Computed values

We ran RPBE//r2SCAN+rVV10 on the reaction La* + F* + Ga(NMe2)3(g) → La(NMe2)* + GaF(NMe2)2(g) at a top La atom (originally bonded to 9 F) on LaF3(0001) (cell area 1.33 nm²) (remark: not checked against measurements) and found that its ligand uptake energy (negative = exothermic) is 1.33 eV. When the gas-phase reaction ZrCl3Br → ZrCl3 + Br is calculated with PBE0-D3(BJ), the Zr-Br bond length to the leaving ligand in the reactant is 2.466 angstrom, the total Wiberg-Mayer bond order to the dissociating ligand is 1.10, the relaxed force constant of the breaking bond is 212 N/m, the QTAIM charge of the leaving ligand in the reactant is -0.55 e and the unrelaxed electronic dissociation energy is 447 kJ/mol. We ran r2SCAN+rVV10 on the Cu(100) surface carrying 15.8 adsorbed nitrogen atoms per nm², with no termination before adsorption (cell area 1.01 nm²) (remark: a rebuilt layer, which a real surface needn't reach) and found that its mean QTAIM (Bader) atomic charge in the starting surface, surface Cu subsequently bonded to 2 added N is 0.00 e, its Q_Bader (mean, after modification) of surface Cu bonded to 2 added N is 0.55 e, its average initial length of the Cu–Cu back bonds left unbroken by the modification, for surface Cu atoms that bond to 2 added N is 2.515 angstrom and its final mean length of surviving Cu–Cu back bonds at surface Cu coordinated by 2 added N is 2.609 angstrom. When antifluorite dirhodium phosphide is calculated with r2SCAN (remark: not checked against measurements), the total Fermi surface area, summed over both spins is 31.9 Å⁻², the Fermi velocity averaged over the Fermi surface is 9.20 ×10⁵ m/s and the Fermi-level DOS per atom is 0.303 states/(eV atom). We ran ωB97M-V//ωB97X-D3(BJ) on the gas-phase reaction MoOF4 + Si(OH)(CH3)(OSiH3)2 → MoO(OSi(CH3)(OSiH3)2)F3 + HF (second reactant: a molecular model of a silanol beside a methyl; surface modeled: a low-k organosilicate) (remark: not checked against measurements; the new group bends back onto the metal, which a surface may not allow) and found that its enthalpy of reaction at 298 K is -20.0 kJ/mol, its ΔG_rxn (100 °C, 1 bar) is 1.2 kJ/mol, its ΔG_rxn (200 °C, 1 bar) is 6.9 kJ/mol, its ΔG_rxn (300 °C, 1 bar) is 12.3 kJ/mol and its ΔG_rxn (400 °C, 1 bar) is 17.7 kJ/mol. When H interstitial in 2:2:1 (In:Ga:Zn) amorphous In-Ga-Zn oxide (mean for O sites in In2Ga2 coordination) is calculated with r2SCAN (remark: a learned potential made the glass; not checked against measurements), the relative site energy versus the average O site (q = +1) is 0.23 eV. When an O vacancy that has trapped two H in amorphous In–Zn oxide of composition In:Zn = 2:1 (mean over sites, EF = E_CBM, vs. ½O2 and ½H2) is calculated with HSE06 (remark: a learned potential made the glass; not checked against measurements), the charged-state formation energy (q = +2) is 1.30 eV and the charged-state formation energy (q = 0) is 3.38 eV. We ran r2SCAN on wurtzite GaN with 33.3% Gd on the cation sublattice ((0001) layer biaxially strained by -1%, one Ga32Gd16N48 quasirandom cell, no configurational averaging) (remark: not checked against measurements) and found that its piezoelectrically stiffened longitudinal sound velocity along the c axis is 5.93 km s⁻¹. We ran HSE06 on an O vacancy near the interface of HfO2/SiO2 on Si(110) (2.2 Å into the amorphous SiO2 from interface 2, the first interface of SiO2 with HfO2, at a site bonded to 1 Hf + 1 Si) (remark: one site in one model; this method missed its lab check) and found that its effective correlation energy U_eff at charge state +1 is 0.35 eV. When a surface P atom (bonded to P and 2 In; level with the surface's top heavy atom; one of 4 alike) of InP(100)-(2×2), ending in P dimers with one H each is calculated with r2SCAN+rVV10, the d_P-P is 2.24 angstrom, the shortest P–In bond length is 2.56 angstrom and the maximum P–In bond length is 2.57 angstrom. When a bilayer of α-In2Se3 (fourfold side down) midway between AbBcA BcCaB and AbBcA CaAbC stacking (stacking written from the bottom layer up, anion sites capitalized) is calculated with rev-vdW-DF2 in Quantum ESPRESSO on VASP's geometries (remark: not checked against measurements; rough, as the gap is nearly or fully closed; a layer's own planes slip at some shifts, so it may keep its form only by symmetry; sensitive to the choice of valence shells), the energy relative to AbBcA BcCaB stacking is 25.61 meV per unit cell. We ran HISS on an interstitial N2 molecule in amorphous Ga2O3 (at a site beside a void where it rests at charge 0 as an N2 molecule, with N bonded to no metal, and N bonded to no metal, Fermi level at the conduction band minimum, against N2 gas) (remark: a learned potential made the glass; not checked against measurements; without dispersion; one site in one model) and found that its charged-state formation energy (q = 0) is 0.68 eV. We ran RPBE on a regular Si-O bond near the interface of SiO2 on Si0.75Ge0.25(001) strained to Si (0.6 Å into the Si0.75Ge0.25 from interface 1, total charge 0, reaction: Si-O + H2 → Si-H + H-O) (remark: one path at one site in one model; the reactants have a lower arrangement; not checked against measurements) and found that its Ea (forward) is 2.22 eV and its reaction energy, ΔE is 1.70 eV. We ran ωB97X-D3(BJ) on gaseous Mo(iPrCp)2⁻ (doublet, anion of: bis(isopropylcyclopentadienyl)molybdenum) and found that its zero point energy (ZPE) is 9.103 eV. When the gas-phase oxidative addition Ru(C6H6) + CH3OH → RuH(C6H6)(CH3O) is calculated with ωB97M-V//ωB97X-D3(BJ) (ωB97X-V for some structures) (remark: this method missed its lab check on activation energies), the enthalpy of activation at 298 K (singlet pathway, from separated reactants) is 4.0 kJ/mol. We ran optB88-vdW//rev-vdW-DF2 on the (001) surface of RhSi (rhodium silicide) (space group Pnma, #62) (outer planes as cut: Si/Rh/Rh/Si at depths of 0.0/0.9/1.5/2.5 Å, axes: 5.6 × 3.1 × 6.4 Å) (remark: not checked against measurements) and found that its WF is 4.92 eV.